Simulation summary

Within r²SCAN, ZnRe2Hf3 [P4/mmm] is found to have a Hf–Re nearest-neighbor distance of 2.77 Å and a Hf–Zn nearest-neighbor distance of 2.89 Å. Within r²SCAN, BaTaS3 [Pnma] is found to have a Ta–S nearest-neighbor distance of 2.44 Å and a Ba–S nearest-neighbor distance of 3.25 Å. Within r²SCAN+U, CaNiOs2O8 [Cmmm] is found to have an Os–O nearest-neighbor distance of 1.80 Å, a Ni–O nearest-neighbor distance of 2.04 Å and a Ca–O nearest-neighbor distance of 2.24 Å. ordered LiI0.25Br0.5Cl0.25 [Pmn21] was studied in r²SCAN+rVV10, where its Li–Cl nearest-neighbor distance equals 2.36 Å, its Li–Br nearest-neighbor distance equals 2.51 Å and its Li–I nearest-neighbor distance equals 2.74 Å.